First-principles data

Task: estimate the r²SCAN+rVV10 result for a 2-atom Ir cluster on monolayer MoSe2 (lowest flat-lying form) (remark: the flat form isn't level).
Answer: shortest Ir-Ir distance within the cluster 2.42 Å, shortest distance to a surface Se atom 2.32 Å, net Bader charge on the cluster -0.11 e, net Hirshfeld spin moment on the cluster 1.6 μB and adhesion energy against the free cluster frozen in this shape (positive if bound) 2.81 eV